| crystal | system | theory | remark | result |
|---|---|---|---|---|
| gas-phase insertion Ti(N(CH3)2)2Cl2 + SiCl2 → Ti(N(CH3)2)2(SiCl3)Cl | - | transition-state theory with Eckart tunneling on r2SCAN-D4//ωB97X-D3(BJ) | the same calculation in ωB97M-V missed its lab check on rates; overstated, as the saddle lies below the reactants; may be far slower at low pressure | log10(k∞/cm³ molecule⁻¹ s⁻¹) at 100 °C -10.0; log10(k∞/cm³ molecule⁻¹ s⁻¹) at 200 °C -11.1; log10(k∞/cm³ molecule⁻¹ s⁻¹) at 300 °C -11.9; log10(k∞/cm³ molecule⁻¹ s⁻¹) at 400 °C -12.4 |
| OH-terminated m-ZrO₂(001) (7.5 bridging OH nm⁻²) | Al atom (in CH3AlCl; bonded to C and Cl, and to 3 O of the surface) of the adsorbed product of the step O-H* + AlMe2Cl → O-AlMeCl* + CH4, at a coverage of 0.93/nm² | r2SCAN ΔSCF on r2SCAN+rVV10 geometries | not checked against measurements; the product may have lower forms | ΔBE(Al 2p3/2) vs. Al bonded to 2 C and Cl in AlMe2Cl(g) -2.00 eV; initial-state part of the Al 2p3/2 binding-energy shift relative to Al bonded to 2 C and Cl in gas-phase AlMe2Cl -0.61 eV; ΔEFS for Al 2p3/2 relative to Al bonded to 2 C and Cl in gaseous AlMe2Cl -1.39 eV |